DFT results

Compound & Symmetry & Theory & Remark & Highest-frequency Γ mode without LO–TO splitting [cm-1] \\
\hline
Mg3Rh2Cu & Cmmm & PET-OMat-S (machine-learned potential) & without LO-TO splitting & 331 \\
Cd6S5Se & Pmm2 & r²SCAN & without LO-TO splitting & 292 \\